First-principles data

Calculations on a Br atom (bonded to H, and to Zr of the surface) of intact adsorbed HBr on hydroxylated m-ZrO₂(-111) slab with 4.5 bridge-bonded OH per nm² of surface (coverage 0.75 per nm²) with r2SCAN+rVV10 (remark: at best metastable, as a reacted form is lower) yield a bromine–hydrogen bond length of 1.42 Å, a d(Br–Zr_surf) of 3.11 Å and a z coordinate relative to the highest non-hydrogen atom of the slab without adsorbate of 1.4 Å.